Computed values

[DFT-r2SCAN] orthorhombic CaMgGe4O10 (space group Pmc2_1): energy of mixing from CaGe2O5 and MgGe2O5 in the Pbam structure = 8.447 meV/atom
[DFT-r2SCAN] monoclinic CaMg3Ge8O20 (space group Pm): energy of mixing from CaGe2O5 and MgGe2O5 in the Pbam structure = 5.238 meV/atom